Calculated properties

We ran DFT-PBEsol on Rh(substrate)/Ni1/Co3/Ag1 strained by +0.5% and found that its strain energy of magnet and cap is 2.43 J/m².
We ran DFT-PBEsol on Ru(substrate)/Co4/Ti1/Pt1 strained by −2.3% and found that its strain energy of magnet and cap is 2.18 J/m².
We ran DFT-PBEsol on the strained Ir/Ni1/Co2/Pd1/Au1 stack (ε = −1%) and found that its strain energy of magnet and cap is 2.00 J/m².
We ran DFT-PBEsol on Ru2-capped Co3 on Cu and found that its strain energy of magnet and cap is 1.95 J/m².
We ran DFT-PBEsol on Pt2-capped Co2 on Os and found that its strain energy of magnet and cap is 1.42 J/m².
When Pt(substrate)/Co3/Ru1/Ag1 strained by −2% is calculated with DFT-PBEsol, the strain energy of magnet and cap is 2.11 J/m².
We ran DFT-PBEsol on Ir/Co3/Cu1/Ag1 at −1.5% strain and found that its strain energy of magnet and cap is 1.97 J/m².
We ran DFT-PBEsol on the Pt/Co3/Cu1 stack under −2% strain and found that its strain energy of magnet and cap is 2.13 J/m².
We ran DFT-PBEsol on Rh(substrate)/Co3/Rh1/Zn1 strained by +2% and found that its strain energy of magnet and cap is 2.12 J/m².
When Os(substrate)/Co2/Re1/Ag2 strained by −0.8% is calculated with DFT-PBEsol, the strain energy of magnet and cap is 1.69 J/m².
We ran DFT-PBEsol on the Os/Co3/Ag1 stack under +0.5% strain and found that its strain energy of magnet and cap is 2.31 J/m².
When Cu2-capped Co3 on Os is calculated with DFT-PBEsol, the strain energy of magnet and cap is 2.57 J/m².
We ran DFT-PBEsol on the Ru/Co3/Cu1 stack under +0.5% strain and found that its strain energy of magnet and cap is 2.03 J/m².